## beta-WB (Cmcm), -1.2% uniaxial strain along [010]
r²SCAN results
remark: without LO-TO splitting
highest-frequency Γ mode without LO–TO splitting: 658 cm⁻¹

## Ti3O (Cmmm)
HSE06 results
remark: without LO-TO splitting
highest-frequency Γ mode without LO–TO splitting: 618 cm⁻¹

## Cu2GeS2Se (Imm2), -0.5% biaxial strain in the (001) plane
MACE-MPA-0 (machine-learned potential) results
remark: without LO-TO splitting
highest-frequency Γ mode without LO–TO splitting: 330 cm⁻¹

## LiCo2GaSe4 (I-42m)
r²SCAN results
remark: without LO-TO splitting
highest-frequency Γ mode without LO–TO splitting: 363 cm⁻¹

## CuAl (Pmmm), on the lattice of PtAl
HSE06 results
remark: without LO-TO splitting
highest-frequency Γ mode without LO–TO splitting: 200 cm⁻¹

## rhombohedral ZnIn2S4 (R3m), +0.5% biaxial strain in the (0001) plane
PET-OMAD-S+D3(BJ) (machine-learned potential) results
remark: without LO-TO splitting
highest-frequency Γ mode without LO–TO splitting: 367 cm⁻¹

## Zn2Cd3SSe4 (Imm2)
Stillinger-Weber (force field) results
remark: without LO-TO splitting
highest-frequency Γ mode without LO–TO splitting: 365 cm⁻¹

## LaAg2Al2 (I4/mmm)
LDA results
remark: without LO-TO splitting
highest-frequency Γ mode without LO–TO splitting: 352 cm⁻¹

## SrMg2Bi2 (I4/mmm), -2% biaxial strain in the (001) plane
HSE06 results
remark: without LO-TO splitting
highest-frequency Γ mode without LO–TO splitting: 261 cm⁻¹

## Cs2TiF4Cl2 (C2/m), at 3 GPa
HISS results
remark: without LO-TO splitting
highest-frequency Γ mode without LO–TO splitting: 605 cm⁻¹

## NbMo2Si6 (C222)
PET-MAD-S 1.6 (machine-learned potential) results
remark: without LO-TO splitting
highest-frequency Γ mode without LO–TO splitting: 413 cm⁻¹

## ordered Cd0.2Zn0.8S0.6Te0.4 (R3m), at 2 GPa
r²SCAN results
remark: without LO-TO splitting
highest-frequency Γ mode without LO–TO splitting: 344 cm⁻¹